First-principles data

r2SCAN with semicore states predicts that an O atom (bonded to 1 In and 2 Ga at 1.87 to 2.29 Å) in low-density amorphous InGaZnO4 (4.75 g/cm³) (defect-free, melt-quenched sample 7) (remark: such values missed their lab check; a learned potential made the glass) has a quadrupole coupling C_Q of ¹⁷O of 5.35 MHz.